Computed values

With r2SCAN+rVV10, we obtain for a surface N atom (bonded to 2 H and Si, and to Si of the adsorbate; 0.1 Å above the adsorbate-free surface's top heavy atom) beside intact adsorbed SiF4 on Si(100)-(2×1) slab with one NH₂ at the same end of every dimer in a row and one H at the opposite end (coverage 0.85 per nm²) a shortest N–H bond length of 1.02 Å, a largest bond length d(N–H) of 1.03 Å, a d(N–Si) of 1.84 Å and a bond length between surface N and adsorbate Si of 2.00 Å.
With optB86b-vdW on r2SCAN geometries, we obtain for interstitial magnesium (Mgᵢ) in moly disilicide (I4/mmm, No. 139) (remark: not checked against measurements; may not be converged with the cell's size; it pushes an atom of Si off its site) a Mg defect formation energy (reference: elemental bulk Mg) of 5.59 eV.
Calculations on the gas-phase ligand exchange Ti(N(CH3)2)3Cp + SiH2Cl2 → Ti(N(CH3)2)2CpCl + SiH2ClN(CH3)2 with PW6B95-D3(BJ)//ωB97X-D3(BJ) (remark: not checked against measurements) yield an enthalpy of the singlet transition state relative to the separated reactants at 298 K of 10.4 kJ/mol.
Calculations on the recoil ejection of AlCl from the surface of initially adsorbate-free Al(111) slab with Cl added at an areal density of 4.8 nm⁻² (kick along the outward normal to the group fragment of 1 Al and 1 Cl as a whole with ligands that it shared with its neighbours, which has 9 Al-Al and 1 Cl-Al bonds to the surface and whose Al lies 5.60 Å below the highest atom, 0.83 nm² cell at 0 K) with DFT-r2SCAN yield a mean aluminum-aluminum bond length to the surface before the kick of 2.88 Å, a d(Cl–Al) for the bond to the surface before the kick of 2.17 Å, a length of the group's internal Al-Cl bond before the kick of 2.75 Å, a Q_Bader(group) before recoil of -0.55 e, an initial Bader charge of the Al recoil atom of 0.29 e and an avg. Bader charge (bonded Al neighbors, pre-kick) of 0.29 e.